First-principles data

Crystal	Space group	System	Theory	Cell volume per atom [Å^3/atom]
Mo1 Zr7	#139	-	r2SCAN	21.9
Ga5 N4 Sb1	#160	(0001) biaxial strain, ε = +1%	rev-vdW-DF2	14.9